At the r2SCAN meta-GGA level, the arsenic interstitial (As_i) in C-type Y2O3 (lowest-energy structure on the migration pathway) (remark: a rival form or path lies close; not checked against measurements) shows a relaxation volume (charge state -1, electron reservoir at the VBM) of 25.5 Å³ and a relaxation volume (charge state -1, electron reservoir at the CBM) of 21.1 Å³.

According to r2SCAN meta-GGA, a Zn atom (bonded to 5 O; to 4 O without the defect; 2.74 Å from the defect) at interstitial H (charge +1; as a hydroxyl; nearest metals Zn at 2.3 Å, Zn at 2.4 Å, Zn at 2.4 Å, Zn at 2.6 Å and Zn at 2.7 Å) in amorphous phase of In-Ga-Zn-O with 1:1:4 cation stoichiometry (remark: such values missed their lab check; a learned potential made the glass; includes a lasting rearrangement of the glass) has a QCC C_Q for Zn-67 of 22.5 MHz and an asymmetry parameter η of the electric field gradient tensor of 0.70.

According to r²SCAN+rVV10, the reaction Si-CH3 + HF → Si-F + CH4 of one molecule with one Si-CH3 bond in porous carbon-doped oxide (SiCOH) with a methyl-to-silicon ratio of 2:3 (Si27C18O45H54 supercell) (at one 1.84 Å bond picked for a low transition state, with the attacked Si bonded to O at 1.62, O at 1.62, O at 1.63 and C at 1.84 Å, and the leaving C to H at 1.09, H at 1.10, H at 1.10 and Si at 1.84 Å at angles of 110°, 111° and 111° to the bond, with the molecule beside it, before it reacts) (remark: the glass is a bond-switching model) has a net Bader charge of the silicon atom under attack of 3.15 e, a partial charge (Bader) on the leaving C of -0.81 e, a Bader charge on the F atom of the molecule of -0.81 e and a Bader charge of the transferred hydrogen of 0.76 e.

According to RPBE ΔSCF on r²SCAN+rVV10 geometries, a C atom (bonded to O and 2 C, and to 2 Mo of the surface) of intact adsorbed acetylacetone (enol) on clean Mo(110) (coverage = 0.89/nm2) (remark: not checked against measurements) has a core-level C 1s binding-energy shift (relative to C bonded to O and 2 C in gaseous Hacac, 1.31, 1.38 and 1.49 Å from its heavy neighbours, after adding the adsorbate-free surface's work function) of -2.08 eV.

According to rev-vdW-DF2 on r²SCAN+rVV10 geometries, the reaction Si-O + NH3 → Si-NH2 + H-O of one molecule with one Si-O bond in F-doped silicon oxide (SiOF) with 7 at.% F (amorphous Si36F8O68 model) (cleavage of one 1.61 Å bond selected for a low-lying TS, attacked Si coordinated to 1 F and 3 O, departing O to 2 Si, bond angle 135° at that O) (remark: not checked against measurements; the glass is a bond-switching model; other bonds change too) has a ΔE(free molecule + empty glass → pre-reaction complex) of -0.44 eV.

At the RPBE on rescaled r²SCAN geometries level, N at a vacancy trap on the Al sublattice of NiAl (space group Pm-3m) (remark: not checked against measurements; the lone vacancy reconstructs, with one Ni atom moved from its own site to a site of Al) shows a log10 of the vacancy concentration per host atom required to trap 50% of the N at 100 °C of -14.6, a log10 of the vacancy concentration per host atom required to trap 50% of the N at 400 °C of -8.1 and a log10 of the vacancy concentration per host atom required to trap 50% of the N at 800 °C of -5.1.

At the ωB97X-D3(BJ) level, the gas-phase silylation Pt(MeCp)(CH3)3 + SiH2Cl2 → Pt(SiHCl2)(MeCp)(CH3)2 + CH4 shows a r(Pt–Si) for the bond formed in the first product of 2.25 Å, a Mayer bond order of the first product's new platinum–silicon bond of 0.91, a charge on Pt in the first product from Hirshfeld population analysis of 0.40 e, a length of the new hydrogen–carbon bond in the second reaction product of 1.10 Å and a MBO of the newly formed H–C bond in product 2 of 1.00.

At the r²SCAN+rVV10 level, Si(100)-(2×1) passivated with one Cl per dimer atom (two per dimer) (1.18 nm² supercell) shows a highest occupied energy level of the slab with respect to vacuum of -6.19 eV and a vacuum-aligned CBM energy of the slab of -4.91 eV.